DFT results

Crystal  Space group  Method  Remark  Energy of mixing from GaO and AlO in the Immm structure [meV/atom]
AlGaO2  Imm2  LDA (VWN)  doubtful: it includes the strain energy of another functional's geometry  -52.11